DFT results

formula	space group	method	remark	result
tetragonal Y<sub>2</sub>FeZn	P4/mmm, No. 123	r²SCAN	-	4d-projected electron count per Y site in the occupied bands 2.4; normalized first moment of the occupied Y 4d projected density of states about E<sub>F</sub> -1.57 eV; 3d-projected electron count per Fe site in the occupied bands 6.7; normalized first moment of the occupied Fe 3d projected density of states about E<sub>F</sub> -2.20 eV; 3d-projected electron count per Zn site in the occupied bands 9.9; normalized first moment of the occupied Zn 3d projected density of states about E<sub>F</sub> -7.15 eV
Sc2B3C2	Cmmm	r²SCAN	-	worst-axis ρ<sub>0λ</sub> 15.4 ×10⁻¹⁶ Ω m²
tetragonal Sc<sub>5</sub>In<sub>4</sub>Al	P4/mmm, No. 123	r²SCAN	metallic, and in good metals electrons carry most of the heat	bulk-to-shear modulus ratio 1.67; P-wave velocity V<sub>P</sub> 4.94 km s⁻¹; shear wave velocity 2.85 km s⁻¹; average elastic wave velocity v<sub>m</sub> 3.16 km s⁻¹; Debye temperature θ<sub>D</sub> 338 K; amorphous limit of the lattice thermal conductivity 0.76 W/mK
orthorhombic BaCu<sub>6</sub>Ge<sub>2</sub>S<sub>8</sub>	Pbcm, No. 57	r²SCAN	-	Bader partial charge averaged over Ba sites 1.50 e; Bader partial charge averaged over Cu sites 0.50 e; Bader partial charge averaged over Ge sites 1.35 e; Bader partial charge averaged over S sites -0.90 e
tetragonal Tl<sub>2</sub>Ac<sub>2</sub>Ti<sub>3</sub>O<sub>10</sub>	I4/mmm, No. 139	r2SCAN+rVV10 shifted to the HSE06 gap	-	n<sub>⊥c</sub> (λ = 589 nm) 2.36; c-axis refractive index at 589 nm 2.38
Cs3RbCr2Br9	P-3m1	r2SCAN+U+rVV10	-	valence-band hole effective mass within the ab plane 1.4 m_0; effective mass of holes in the c direction 1.9 m_0
CdPtSbO6	P-31c	r²SCAN	-	worst-axis ρ<sub>0λ</sub> 51.9 ×10⁻¹⁶ Ω m²; transport spin polarisation -99 %
cubic LiLaTl<sub>2</sub>	Fm-3m, No. 225	r²SCAN	-	Bader partial charge averaged over Li sites 0.87 e; Bader partial charge averaged over La sites 1.32 e; Bader partial charge averaged over Tl sites -1.10 e
monoclinic Ca<sub>2</sub>Ag<sub>2</sub>In<sub>3</sub>	C2/m, No. 12	r²SCAN	-	stiffness matrix element C<sub>46</sub> 1.6 GPa
monoclinic Bi<sub>2</sub>PdAuO<sub>6</sub>	P2<sub>1</sub>/c, No. 14	r²SCAN	-	m*<sub>DOS</sub> (electrons) 1.5 m_0; effective conduction band density of states (300 K) 4.8e+19 cm⁻³; energy difference from the first conduction band to the next with the same spin 0.06 eV; effective hole mass 4.1 m_0; valence-band density-of-states effective mass 6.9 m_0; N<sub>v</sub> at 300 K 4.5e+20 cm⁻³
orthorhombic Al<sub>2</sub>SiO<sub>4</sub>F<sub>2</sub>	Pnma, No. 62	r²SCAN	-	stiffness matrix element C<sub>44</sub> 134 GPa; stiffness matrix element C<sub>55</sub> 131 GPa; stiffness matrix element C<sub>66</sub> 109 GPa
rhombohedral CsKBa<sub>2</sub>I<sub>6</sub>	R3, No. 146	r2SCAN+rVV10	-	Bader partial charge averaged over Cs sites 0.84 e; Bader partial charge averaged over K sites 0.85 e; Bader partial charge averaged over Ba sites 1.52 e; Bader partial charge averaged over I sites -0.79 e
orthorhombic TiTaN	Pnma, No. 62	r²SCAN	-	bulk modulus B 234 GPa
cubic MgNi<sub>10</sub>P<sub>3</sub>	Fm-3m, No. 225	r²SCAN	-	DOS at the Fermi level 0.52 per eV per atom
RbSmO2	R-3m	HSE06	4f levels left out	calculated lowest direct bandgap 5.04 eV
monoclinic Na<sub>2</sub>MgMn<sub>2</sub>O<sub>6</sub>	C2/m, No. 12	r2SCAN+U shifted to the HSE06 gap	-	long-wavelength refractive index 2.07; electronic contribution to the dielectric constant 4.27; refractive index at a wavelength of 589 nm 2.15; long-wavelength Δn 0.226; birefringence at 589 nm 0.265; Abbe number 17